Calculated properties

Formula & Symmetry & Method & Remark & Bulk over shear modulus & Longitudinal sound speed [km/s] & Transverse sound speed [km/s] & Mean sound speed [km/s] & Debye temperature [K] & Minimum lattice thermal conductivity [W/(m K)] \\
\hline
La2NiPdAs2 & P-6m2 & r2SCAN meta-GGA & metallic, and in good metals electrons carry most of the heat & 2.44 & 4.52 & 2.33 & 2.61 & 279 & 0.66 \\